First-principles data

Cd3BeTe4 (I-42m, #121) was studied in r2SCAN+rVV10, where its formation energy from the elements equals -0.5 eV atom⁻¹. YNi5 (P6/mmm, #191) was studied in r²SCAN, where its total magnetic moment per atom equals 0.3 μ_B/atom. Within PBEsol+DMFT at 600 K with a fixed double counting, LaMnSi (P4/nmm, #129) is found to have a smaller of the magnetic-ion shares of the valence and conduction band edge states in DMFT, taken as 0 when no gap exists or a wide band sets it of 0.00 % and a DMFT average long-lived local moment per Mn atom of 3.19 μB. Fe3Sn2Ge3 (P-1, #2) was studied in r²SCAN, where its site magnetic moment (max.) equals 2.60 μB, its spontaneous magnetization equals 0.58 T, its unsigned degree of spin polarisation at E_F equals 17 % and its magnetic energy difference ΔE = E_other − E_FM (lowest-energy other order) equals 21 meV per magnetic atom. Within r²SCAN, K2Mg3H8 (C2/m, #12) is found to have a rigidity modulus of 14 GPa and a Young modulus of 37 GPa. CdSnGeAsP (P1, #1) was studied in r2SCAN+rVV10, where its formation energy from the elements equals -0.1 eV atom⁻¹. Th6Mn23-type Hf6Co23 was studied in r2SCAN+DMFT at 600 K with a fixed double counting, paramagnetic, where its E_g (DMFT, paramagnetic) equals 0.0 eV, its largest DMFT instantaneous local moment m_inst along the spin quantisation axis equals 1.64 μB and its largest persistent on-site moment along one axis in the paramagnetic DMFT solution equals 1.00 μB. Within rev-vdW-DF2, rock-salt PbTe (Fm-3m) is found to have a formation energy from the elements of -0.4 eV atom⁻¹. In experiments on it, the formation enthalpy is -68 kJ/mol, or -0.352 eV/atom (cubic).